crystal; space group; case; theory; remark; electron effective mass m* [m₀]
La4HfZr2O12; R-3; -; DFT-PBEsol; -; 1.38
alpha-molybdenum(IV) telluride; -; nanosheet, 2 monolayers; DFT (r2SCAN); -; 0.54
InGaSe₂; Cm; nanosheet, 1L nanosheet; PBE+D3(BJ); -; 0.17
Mg2Ga3AlO8; R-3m; -; BLYP; -; 0.31
Sr2H2BrCl; P4mm; -; PBEsol+D3; -; 0.51
ZnCd2WN4; Pc; -; DFT-PBEsol; -; 0.74
HfPtS₂Se₂; Pm; nanosheet, 2 monolayers; GLLB-SC; -; 0.44
MgAlInS₄; Imma; -; DFT (LDA); -; 0.36
dicopper sulfate (Cu₂SO₄); Fddd; nanosheet, 2 monolayers; r²SCAN+D3(BJ); -; 0.79
Bi₂Sb₂SeTe₅; Pm; nanosheet, 3 monolayers; DFT (LDA); -; 0.08
Sn₂PtS₂Se₄; Cm; -; GLLB-SC; -; 0.35
MoSeTe; P63mc; sheet, 1 layer; PBE+D3(BJ); doubtful; 0.61
Al₂GaAs₃; Cmc2₁; -; DFT-PBE; doubtful; 0.11
6R-lead diiodide; -; nanosheet, 3 monolayers; PBE+D3(BJ); -; 0.26
SnPtS₄; C2/m; nanosheet, 2 monolayers; GLLB-SC; -; 0.59
In₃Ga₂AlP₆; Pm; -; optB88-vdW; -; 0.09
In₂GaAl₃Sb₂As₄; Cm; -; DFT (LDA); -; 0.03
Cu2MnSiS4; Pmn21; -; DFT (LDA); -; 1.48
ScGa2AlO6; R3; -; WC; -; 0.36
Sn₂GeSiO₈; C2; -; DFT (r2SCAN); -; 0.48
Al₂Ga₂As₃Sb; Pmm2; -; DFT (LDA); -; 0.13
PbO; Pmn21; sheet, 3 layers; PBE+D3(BJ); doubtful: the k-points may have missed a band edge, or a crossing of bands; 0.26
CaBiS2F; P4/nmm; sheet, 1 layer; PBE+D3; -; 0.10
Pb₃Cd₃Se₂STe₃; Cm; -; RPBE; doubtful; 0.18
Ag₄SO; P4̄3m; -; PBE+U; -; 0.38
α-SnSe; Pnma; sheet, 2 layers; DFT (LDA); -; 0.14
Hf2SnGeO8; Immm; -; DFT-PBE; -; 0.32
yttrium orthocobaltite (YCoO₃); R3̄c; -; DFT-PBE; doubtful: the gap is so narrow that the bands may be inverted; 4.75
GaAl₄As₅; Cm; -; DFT-PBEsol; doubtful; 0.32
B₂NP; R3m; -; LAK; -; 0.42
B₆N₃AsP₂; P31m; -; DFT-PBEsol; doubtful; 0.48
Mg₂CdZn₃O₆; P31m; -; AM05; -; 0.22